(0001) surface of α-Al2O3, hydroxylated with 15.3 bridging OH per nm², reaction O-H* + As(NMe2)3 → O-As(NMe2)2* + HNMe2 (first ligand exchange), in-plane supercell area of 1.37 nm²
functional: HSE06-D3(BJ)//r2SCAN+rVV10
remark: r2SCAN+rVV10 missed its lab check on barriers; includes a rearrangement after desorption
maximum rise in energy from any state to a later one on the full reaction and desorption profile: 1.21 eV

amorphous In-Ga-Zn oxide (In:Ga:Zn = 1:3:6), O atom (of a hydroxyl; neighbours Ga at 1.92 Å (which has 3 O), Zn at 2.09 Å (4 O), Zn at 2.11 Å (4 O); H at 0.984 Å; 0.98 Å from the defect) at an O vacancy holding two H (charge +2; as one H on metal and a hydroxyl; the missing O was bonded to 1 Ga and 3 Zn; nearest metals Ga at 1.6 Å, Zn at 2.1 Å, Zn at 2.1 Å, Zn at 2.6 Å and In at 3.4 Å)
functional: HSE06 ΔSCF on r2SCAN geometries
remark: a learned potential made the glass; without the cell's charged background, about 0.2 eV higher per unit of positive charge
XPS chemical shift ΔEb of the O 1s level relative to its mean in the defect-free film: 2.12 eV

Ge, complex of a H interstitial defect and Sb at a substitutional site, at the measured lattice, charge 0, atom: Sb with 4 Ge at 2.62 to 3.03 Å, part of the defect
functional: DFT (r2SCAN)
ground-state Bader charge of Sb: 0.01 e

beta-Ga2O3, complex of Li at the Ga position and F at the O position, charge +1, spin 1, on the Ga site with 4 O at a mean 1.84 Å and the O site with 3 Ga at a mean 1.91 Å, about Cs symmetry, nucleus: F with 1 Li at 1.88 Å and 2 Ga at 2.04 Å, part of the defect, 3.02 Å from the atom with the most spin
functional: hybrid DFT (HSE06)
remark: in a test radical the isotropic part was over 25% off the all-electron value
isotropic ¹⁹F hyperfine coupling constant: -0.68 MHz
¹⁹F dipolar hyperfine coupling T (A∥ = A_iso + 2T): 3.48 MHz

alpha-quartz SiO2 (space group P3221), Al on Si's site next to Ge on Si's site, net spin 2 μB at charge +1 and 1 μB at charge 0, in a metastable form at charge +1
functional: DFT (r2SCAN)
remark: the pair isn't bound at some charges; one charge would lose its carrier to a band; depends on the cell's size; such energies were too low in their lab check
vertical emission energy for radiative capture of an electron by the defect in charge state +1: 6.42 eV
E_abs for hole photoemission to the valence band from q = +1 (vertical): 0.19 eV

hydroxylated (0001) surface of hexagonal La2O3 with 10.0 OH groups per nm², adsorbed product of the step O-Ta(NtBu)(NEt2)2* + H2O → O-Ta(NtBu)(NEt2)(OH)* + HNEt2 (earlier: Ta(NtBu)(NEt2)3 binds at O-H and loses NEt2 as HNEt2), adsorption density 0.83 nm⁻²
functional: r2SCAN on r2SCAN+rVV10 geometries
remark: one of several forms of this termination; the surface is metastable, as it has a lower form; the product may have lower forms
E_vac(with adsorbate) − E_vac(without adsorbate): 0.50 eV

aqueous Ge–N bond cleavage by H2O in GeF3-NH2 (oxidized Ge nitride surface cluster), +3 explicit H2O, pure H2O, associative
functional: ωB97M-V/SMD//B3LYP-D4
remark: this method missed its lab check
Gibbs free energy barrier at 25 °C (largest rise from the reactants or any preceding minimum): 79.6 kJ/mol
log10(k_Eyring/s⁻¹) per bond at 25 °C in pure water: -1.2

wurtzite AlN(0001) film sandwiched between two Pt(111) electrodes under short-circuit boundary conditions, 8 cation planes thick, fcc Pt strained to fit the film, abrupt single-domain model, with 1 N added for each outermost cation at its top interface, polarized away from the top interface
functional: HSE06 band edges on the r2SCAN+rVV10 line-up
remark: this method missed its lab check; an electrode reconstructed
Schottky barrier for electrons ΦBn (P away from the contact): 4.13 eV
conduction-band offset from the electrode Fermi level (P toward the interface): 3.62 eV
p-type Schottky barrier with polarisation pointing away from the interface: 1.52 eV
EF − EV at the interface that the polarisation points towards: 2.03 eV